Simulation summary

Q: What does PET-OMat-S (machine-learned potential) give for Ru6Ga5P (space group Immm)?
A: The bulk modulus is 202 GPa.